In1 O3 Sc1 (Pmn2_1); r2SCAN (remark: doubtful); hole conductivity effective mass (directional harmonic mean) 2.666 m_e
Be2 Hg1 Se3 Te1 Zn1 (Cm), +1.6% biaxial strain in the (001) plane, other dimensions held; PBEsol; hole conductivity effective mass (directional harmonic mean) 0.228 m_e; energy relative to the unstrained structure 4.964 meV per atom; average in-plane stress (tensile positive) 2.205 GPa